Calculated properties

At the rev-vdW-DF2 level, the Mo<sub>4</sub>F<sub>20</sub> crystal (C2/m phase, molecular solid, 1 formula unit in each primitive cell) (remark: the crystal's vibrations may need more k-points) shows a lowest optical phonon wavenumber at Γ of 38 cm-1.